{"formula": "AlAsSiS", "sg": "P3m1", "xc": "HSE06+BSE", "R at 589 nm [%]": 26.71, "RI at 589 nm": 3.139}
{"formula": "intermetallic Al4Ir3RhCo2", "sg": "Amm2", "xc": "MACE-MPA-0 (machine-learned potential)", "min. optical phonon freq. at Γ (imag. as negative) [cm-1]": 69.39}
{"formula": "intermetallic Cr3Ni", "sg": "Pm-3n", "case": "+1% biaxial strain in the (001) plane, other dimensions held", "xc": "DFT-r2SCAN", "R at 589 nm [%]": 71.21, "RI at 589 nm": 3.386, "extinction coefficient at 589 nm": 5.273, "RI at 193 nm": 0.866, "extinction coefficient at 193 nm": 2.329}
{"formula": "V4MoSi3 (vanadium molybdenum silicide)", "sg": "Cmmm", "case": "at 2 GPa", "xc": "DFT-r2SCAN", "density of states within about 0.2 eV of the Fermi energy [states/eV per atom]": 0.731}
{"formula": "Ga2AlN2P", "sg": "Imm2", "case": "-0.5% biaxial strain in the (010) plane", "xc": "DFT-PBEsol", "atomic volume [Å3/atom]": 13.6}
{"formula": "L10 AuCu", "sg": "P4/mmm", "case": "-4.5% biaxial strain in the (100) plane", "xc": "HLE17", "calculated energy band gap [eV]": 0.00}
{"formula": "β-oxygen (O)", "case": "at 1.5 GPa", "xc": "TPSSh", "magnetic moment [μB per atom]": 1.00}
{"formula": "Np2Te5 (neptunium telluride)", "sg": "P42/nmc", "xc": "PET-OMat-S (machine-learned potential)", "elastic stiffness coefficient c44 [GPa]": 16.76, "νH": 0.306, "longitudinal sound speed in the polycrystalline material [km s⁻¹]": 3.169, "vt (polycrystal) [km s⁻¹]": 1.675, "Debye characteristic temperature from elastic data [K]": 180.3}
{"formula": "PbO2", "sg": "I41/amd", "case": "+2% biaxial strain in the (100) plane", "xc": "MACE-MPA-0 (machine-learned potential)", "strain energy [meV atom⁻¹]": 6.004, "mean in-plane stress σ∥ (positive = tensile) [GPa]": 2.700}
{"formula": "Pb2TiBiSe6 (lead titanium bismuth selenide)", "sg": "R-3", "xc": "DFT-HSE06", "remark": "doubtful: it includes the strain energy of another functional's geometry", "E_f [eV atom⁻¹]": -0.55}
{"formula": "intermetallic Sr2IrZn", "sg": "P21/m", "xc": "DFT-r2SCAN", "⟨dNN⟩ (Ir site, 2-fold coordination) [Å]": 2.506}
{"formula": "Nb10Cr", "sg": "C2/m", "xc": "MACE-MPA-0 (machine-learned potential)", "K0 [GPa]": 180}
{"formula": "ScGeNO2", "sg": "I212121", "xc": "DFT-r2SCAN", "atomic volume [Å3/atom]": 10.2}
{"formula": "LuCu2O4", "sg": "I41/a", "case": "+2% uniaxial strain along [001], other dimensions held", "xc": "DFT-PBEsol", "density of states within about 0.4 eV of the Fermi energy [states/eV per atom]": 0.409, "spin polarisation near the Fermi level [%]": 26.87, "largest local spin magnetic moment μ_spin [Bohr magnetons]": 0.220, "strain energy [meV atom⁻¹]": 4.670, "axial stress under uniaxial loading (tensile positive) [GPa]": 7.411}
{"formula": "MgSc2Fe", "sg": "P4/mmm", "case": "-2% biaxial strain in the (001) plane", "xc": "DFT-r2SCAN", "lattice parameter a [Å]": 3.089, "unit cell dimension c [Å]": 7.933, "density [g/cm3]": 3.730, "mean nearest-neighbour distance [Å]": 2.757, "min. Sc–1NN distance [Å]": 2.646, "largest Sc–ligand distance in the first coordination shell [Å]": 3.300}
{"formula": "SnGeSi4C4", "sg": "Cm", "case": "at 6 GPa", "xc": "DFT-r2SCAN", "density of states within about 0.2 eV of the Fermi energy [states/eV per atom]": 0.077}